Simulation summary

With HISS, we obtain for EuAuAs (P63/mmc) a density of states within about 0.2 eV of the Fermi level of 0.026 states/eV per atom, a spin polarisation near the Fermi level of 52.48 % and a largest spin moment on one atom of 6.975 μB.

Calculations on a (100) slab of ordered Mg0.2Cd0.4Hg0.4Se (I-4m2) (6.5-Å-thick slab) with PBEsol yield an ionization potential of 5.41 eV.

Calculations on an As atom occupying a Ge lattice site (As_Ge) (9-fold site) in WCoGe (P31m) (sublattice concentration 1/9) with optB88-vdW (remark: doubtful: it includes the strain energy of another functional's geometry) yield a substitution energy of -0.28 eV.

Calculations on Pb3SnSe4 (Cmmm) with HSE06 yield a formation energy of -0.55 eV per atom.